Calculated properties

beta-diselenium dibromide by r²SCAN+rVV10 => CBM effective mass 0.98 m_0
Ca2CeZrAs4 (P2/m, No. 10) by r²SCAN => CBM effective mass 0.35 m_0
Cs3Sc3TiS8 (R-3m, No. 166) by r²SCAN+rVV10 => CBM effective mass 1.20 m_0
NaLiMgGe (F-43m, No. 216) by r²SCAN => CBM effective mass 0.25 m_0